| Compound | Symmetry | Case | Method | Remark | Electron-phonon resistivity at 300 K [μΩ-cm] | measured |
|---|---|---|---|---|---|---|
| Hf2Zr3Cu | P4/mmm, tetragonal | - | PBEsol | - | 57 | - |
| Nb2NiAl3 | P63/mmc, hexagonal | - | PBEsol | - | 19 | - |
| Sr3MgO | Pm-3m, cubic | - | PBEsol | - | 40 | - |
| ScCuIn | F-43m, cubic | - | r2SCAN | - | 46 | - |
| CaRuRhP2 | I-4m2, tetragonal | - | r2SCAN | - | 30 | - |
| MoNi2Cu | P4/mmm, tetragonal | on the lattice of MoPt2Cu | PBEsol | - | 19 | - |
| CaMgCu | P4/nmm, tetragonal | - | PBEsol | - | 9 | - |
| LaGaZn | C2/m | - | r2SCAN | - | 63 | - |
| Ta2Ti2CN | Imm2 | - | PBEsol | - | 52 | - |
| Zr2AuP | Amm2, orthorhombic | - | PBEsol | - | 66 | - |
| Ca2AgAl7 | P-4m2, tetragonal | on the lattice of La2AgAl7 | PBEsol | - | 18 | - |
| NbMo2Al | Ama2, orthorhombic | - | r2SCAN | - | 95 | - |
| MoGaSb | I4mm, tetragonal | on the lattice of MoAlSb | r2SCAN | doubtful | 42 | - |
| MgTa2C | R-3m, rhombohedral | - | PBEsol | - | 37 | - |
| HfIrCu2 | P4/mmm, tetragonal | on the lattice of HfIrRh2 | PBEsol | - | 28 | - |
| SrRu2Ga3 | P6/mmm, hexagonal | on the lattice of CaRu2Ga3 | r2SCAN | - | 39 | - |
| ScAg5Si | P4/mmm | on the lattice of ScPt5Si | r2SCAN | - | 12 | - |
| ScAgZnAl | F-43m, cubic | on the lattice of ScCuZnAl | PBEsol | - | 10 | - |
| YTe | P4/nmm, tetragonal | on the lattice of ScTe | r2SCAN | - | 29 | - |
| Ti3InB4 | Pmmm, orthorhombic | on the lattice of Sc3InB4 | r2SCAN | - | 38 | - |
| Sc2CuGa3 | P3m1, trigonal | on the lattice of Sc2AuGa3 | r2SCAN | - | 25 | - |
| BaYZn2Ge2 | P-3m1, trigonal | on the lattice of BaCaZn2Ge2 | PBEsol | - | 86 | - |
| Sc2Pd3Sn2 | R3m, rhombohedral | - | PBEsol | - | 64 | - |
| NbAu | Pmma, orthorhombic | on the lattice of NbPt | PBEsol | - | 13 | - |
| Mo | Im-3m | -1.5% uniaxial strain along [001] | r2SCAN | - | 5 | unstrained Mo (Im-3m): resistivity 5 μΩ cm (bulk) |
| In3NAsSb | P3m1, trigonal | -0.5% uniaxial strain along [1-100] | PBEsol | doubtful | 112 | - |
| Pd5InGe | P4/mmm, tetragonal | - | r2SCAN | - | 7 | - |
| CoZnSb | F-43m, cubic | - | r2SCAN | - | 13 | - |
| SrMgAu2Ge2 | P-3m1, trigonal | - | PBEsol | - | 32 | - |
| TiNb2Pt | P42/mmc, tetragonal | - | PBEsol | - | 39 | - |
| Ti2NbMoN4 | P-6m2, hexagonal | - | PBEsol | - | 60 | - |
| YIrGa5 | P4/mmm, tetragonal | - | r2SCAN | - | 19 | - |